Computed values

DFT-PBEsol gives Nb<sub>2</sub>Si<sub>3</sub>Sb (#99) a density of 6.54 g/cm³, an energy above competing phases of 73 meV/atom and a states at Fermi level of 0.25 per eV per atom.
hybrid DFT (HSE06) gives CaBi<sub>4</sub>Ti<sub>4</sub>O<sub>15</sub> (#36) an electronic permittivity of 5.45, a lowest optical vibration at Γ of 30 cm⁻¹ and a highest vibration at Γ, with the longitudinal shift of 869 cm⁻¹.
DFT (r2SCAN) predicts that Al<sub>2</sub>TiO<sub>5</sub> (#62) (temperature: 300) has a lattice thermal conductivity along c at 300 K by the Boltzmann equation in r2SCAN of 12.34 W/(m K). Measurements on Al2TiO5 (Cmcm) find a thermal conductivity of 2 W/(m K).
DFT (r2SCAN) gives LiAuGe<sub>2</sub>Cl<sub>6</sub> (#148) a highest vibration at Γ, without the longitudinal shift of 391 cm⁻¹, a scattering efficiency of the strongest Raman line between 120 and 400 cm⁻¹ of 230.9 10⁻⁹ per cm and steradian, a share of the strongest Raman line between 120 and 400 cm⁻¹ in the spectrum's area of 26 % and a scattering efficiency of all the Raman lines between 120 and 400 cm⁻¹, longitudinal ones aside of 741.6 10⁻⁹ per cm and steradian.
r2SCAN+rVV10 gives CdGe<sub>6</sub>Te<sub>7</sub> (#160) a lattice thermal conductivity in its best direction at 300 K by the Boltzmann equation in r2SCAN of 1.70 W/(m K).
r2SCAN+rVV10 gives the (0001) facet of Ba<sub>4</sub>AgHgSnSb (#160) (remark: may be polar) a surface energy of 0.57 J/m².
DFT-PBEsol gives Ac<sub>2</sub>InGe<sub>2</sub> (#127) a net magnetic moment of 0.00 μB per atom.
DFT (r2SCAN) predicts that the (20-21) facet of CrV<sub>3</sub>N<sub>4</sub> (#187) (no spin) has a surface energy of 3.02 J/m².
DFT (r2SCAN) gives Tl<sub>4</sub>Al<sub>3</sub>Ge<sub>3</sub>O<sub>12</sub>F (#218) a net magnetic moment of 0.00 μB per atom.
DFT (r2SCAN) gives Eu2FeH6 (Fm-3m) a bulk modulus of 60 GPa.
linear response in r2SCAN predicts that LiRu<sub>2</sub>Si (#225) (spin-orbit: if heavy) has an electron-phonon coupling λ of 0.77.
r2SCAN+rVV10 gives the (11-3) facet of Na<sub>2</sub>InAlGe<sub>4</sub> (#9) (remark: may be polar) a surface energy of 0.81 J/m².